DFT results

## Mn3Ga2Al (Cmmm)
r2SCAN results
density of states within about 0.2 eV of the Fermi level: 0.454 states/eV per atom
spin polarisation near the Fermi level: -32.75 %
largest spin moment on one atom: 3.008 μB